First-principles data

formula; symmetry; functional; worst-axis resistivity scaling figure of merit ρ_0 × λ [×10⁻¹⁶ Ω m²]
orthorhombic Ba2N2Sn; Cmce; r2SCAN; 912